First-principles data

Calculations on titanium molybdenum germanide (TiMo2Ge6) [C222] with DFT (r2SCAN) yield an imaginary part of the dielectric constant due to interband transitions at 3 eV of 23 and an imaginary part of the dielectric constant due to interband transitions at 5 eV of 20.

With DFT (r2SCAN), we obtain for intermetallic Ba2AgGa3Al4 [P-4m2] an imaginary part of the dielectric constant due to interband transitions at 3 eV of 18 and an imaginary part of the dielectric constant due to interband transitions at 5 eV of 5.2.